| Crystal | Symmetry | Case | Method | Remark | Result |
|---|---|---|---|---|---|
| TmAcWO₆ | P312, trigonal | W antisite on the Tm site (W_Tm), in the growth that favours it most | r2SCAN with HSE06 band edges | further charges may be stable | defect formation energy of the +3 charge state for EF at the valence band edge -8.82 eV; defect formation energy of the +2 charge state for EF at the valence band edge -5.70 eV; defect formation energy of the +1 charge state for EF at the valence band edge -2.32 eV; defect formation energy of the 0 charge state for EF at the valence band edge 1.50 eV; defect formation energy of the -1 charge state for EF at the valence band edge 5.72 eV; defect formation energy of the -2 charge state for EF at the valence band edge 10.24 eV |
| ZnSnF₆ | R3̄, rhombohedral | Sb-on-Sn substitution (Sb_Sn), in the growth that favours it most | r2SCAN with HSE06 band edges | further charges may be stable | defect formation energy of the 0 charge state for EF at the valence band edge 1.05 eV |
| MgCuP | Pnma, orthorhombic | - | GW (G0W0@HSE06) | - | computed smallest valence-to-conduction band separation at the same k-point 1.53 eV; computed band gap with SOC 0.73 eV; computed SOC-corrected minimum direct gap 1.53 eV |
| Cu₃TaS₄(110) (P4̄3m) on AlAs(110) (F4̄3m) | - | - | r2SCAN+rVV10 | - | work of interfacial separation 0.72 J/m2; interface dipole barrier 1.45 eV |
| Pd₃Au₂Sn₂ | C2/m, monoclinic | - | r2SCAN | - | gold electric field gradient (Vzz) -8.50 ×10²¹ V/m²; electric field gradient asymmetry η at the gold nucleus 0.18; magnitude of e²qQ/h at the Au site 112 MHz; highest NQR transition frequency for Au 56.5 MHz |
| amorphous HfO₂ | - | Cu-on-Hf substitution (Cu_Hf), mean over sites | HSE06 | this method failed its lab check; a learned potential made the glass | defect U_eff, charge state -2 2.15 eV |
| FeRh₃Pt₁₂ | P4/mmm, tetragonal | - | r2SCAN + SOC | - | mL(Fe) with spins along the c direction 0.088 μ_B; m_orb(Fe) for M ∥ [110] 0.088 μ_B |
| PdAu₂Sn₃ | R3̄c, rhombohedral | Au-197 Moessbauer spectrometry | r2SCAN | - | Mössbauer quadrupole splitting of gold -1.62 mm/s; gold electric field gradient (Vzz) -15.3 ×10²¹ V/m²; electric field gradient asymmetry η at the gold nucleus 0.00 |
| CuAsO₄ | C2/m, monoclinic | W-on-As substitution (W_As) | r2SCAN+rVV10 with HSE06 band edges | - | 0–0 transition energy for hole capture starting from charge state 0 1.37 eV; lattice relaxation energy for hole capture by the 0 charge state 0.18 eV; average vibrational quantum for hole capture by a center of charge 0 66 meV; emission maximum assuming radiative hole capture by a center of charge 0 1.19 eV; emission bandwidth at 300 K for hole capture by a center of charge 0 0.28 eV |
| KCu₂(SO₄)₂(OH)₂ | C2/m, monoclinic | - | r2SCAN | - | splitting between the top valence band and the next same-spin band 0.41 eV; absolute VBM↑–VBM↓ separation 0.12 eV |
| GaN–In₀.₂₅Al₀.₇₅N heterointerface on a (0001) ZnO substrate | - | - | HSE06 + SOC | the electron barrier from the first layer into the second missed its lab check | barrier height for electrons going from the first layer to the second layer 0.117 eV |
| Sm₂O₃ | Ia3̄, cubic | at 600 K | r2SCAN | - | ω at 50% κph accumulation 46 cm⁻¹; ω at 90% κph accumulation 108 cm⁻¹ |
| Pb₂AuUS₅ | Cmc2₁, orthorhombic | - | r2SCAN+rVV10 | - | gold electric field gradient (Vzz) -21.9 ×10²¹ V/m²; electric field gradient asymmetry η at the gold nucleus 0.77; magnitude of e²qQ/h at the Au site 290 MHz; highest NQR transition frequency for Au 159 MHz |
| Cs2Pb(NO3)2Cl2 | I41/amd | electrons | HSE06 + SOC | - | Seebeck coefficient at 600 K and a carrier concentration of 1e+18 cm⁻³ -552 uV/K; Seebeck coefficient at 600 K and a carrier concentration of 1e+19 cm⁻³ -354 uV/K; Seebeck coefficient at 600 K and a carrier concentration of 1e+20 cm⁻³ -154 uV/K; Seebeck coefficient at 600 K and a carrier concentration of 1e+21 cm⁻³ -29 uV/K |
| SrMgAu₂Si₂ | P3̄m1, trigonal | Au-197 Moessbauer spectrometry | r2SCAN | - | Mössbauer quadrupole splitting of gold 3.14 mm/s; gold electric field gradient (Vzz) 29.6 ×10²¹ V/m²; electric field gradient asymmetry η at the gold nucleus 0.00 |
| MoOF | P3m1, trigonal | - | r2SCAN + SOC | - | mL(Mo) with spins along the c direction -0.073 μ_B; mL(O) with spins along the c direction 0.005 μ_B; mL(F) with spins along the c direction 0.002 μ_B; orbital moment per Mo atom (M ∥ a) -0.053 μ_B; orbital moment per O atom (M ∥ a) 0.005 μ_B; orbital moment per F atom (M ∥ a) 0.002 μ_B |